DFT results

* Pd2AuO4 [I41/a]: r2SCAN optical dielectric constant (real part, 633 nm) 8.5, imaginary part of the dielectric function at 633 nm 9.1
* Au2ZrAl [Fm-3m]: r2SCAN ε2 at 0.5 eV excluding the intraband (Drude) term 12, ε2 at 0.75 eV excluding the intraband (Drude) term 12, ε2 at 1 eV excluding the intraband (Drude) term 16, ε2 at 1.25 eV excluding the intraband (Drude) term 23, ε2 at 1.5 eV excluding the intraband (Drude) term 24, ε2 at 2 eV excluding the intraband (Drude) term 21
* triclinic Fe1 O8 V3 [#2]: r²SCAN+U average electron effective mass 25.00 m0
* orthorhombic Ag3 Ga1 Y2 [#25]: r2SCAN avg. Bader vol. (Y) 16.5 Å³, avg. Bader vol. (Ag) 24.6 Å³, avg. Bader vol. (Ga) 22.6 Å³
* monoclinic Cd2 Co1 O4 [#14]: r²SCAN+U distance to the convex hull 71 meV/atom, ρ_calc 7.35 g/cc
* orthorhombic La1 Sb4 Y3 [#65]: r²SCAN+rVV10 maximum ρλ over the transport axes 103 ×10⁻¹⁶ Ω m²
* rhombohedral ordered NiGa0.75Al0.25 [#146]: r2SCAN λ at the reflectance dip 670 nm, dip reflectance 49 %
* monoclinic Li4 O6 Te1 Zn1 [#5]: r2SCAN average electron effective mass 0.59 m0
* WMnRuGa [F-43m], 99Ru Mössbauer spectrum: r2SCAN chemical isomer shift of Ru relative to ruthenium metal -0.19 mm/s, eQV_zz(Ru) 0.00 mm/s
* MnNi2PtN [P4/mmm]: r2SCAN incompressibility 209 GPa
* Sc8Mo [I4/mmm]: r2SCAN plasma frequency 1.66 eV, rms band velocity at the Fermi level 1.56 ×10⁵ m/s, product of resistivity and mean free path 30.0 ×10⁻¹⁶ Ω m², lowest plasma frequency ωp 1.49 eV, maximum Drude plasma frequency 1.94 eV, ρ × λ (best axis) 22.3 ×10⁻¹⁶ Ω m²
* tetragonal Al1 La2 Zn1 [#123]: r2SCAN maximum ρλ over the transport axes 17.1 ×10⁻¹⁶ Ω m²